Computed values

crystal & symmetry & case & functional & result \\
\hline
Y2Sc3In3N8 & C2/m & Ge substituting for N (site 3 of 5), 1 in 16 & TASK & net spin moment of the cell 1 μB; largest spin moment on one atom 0.348 μB \\
Rh₂ZnIn₅ & P4₂/m, No. 84 & Cᵢ[0], calculated in a cell of 32 atoms & hybrid DFT (HSE06) & density of states within about 0.4 eV of the Fermi level 0.224 states/eV per atom \\
CuAuSn & F4̄3m, No. 216 & - & DFT (LDA) & density of states within about 0.4 eV of the Fermi level 0.353 states/eV per atom \\
Zr₃C₂(112̄0) & R3̄m, No. 166 & 6.6 Å slab & DFT (r2SCAN) & surface energy 2.7 J/m² \\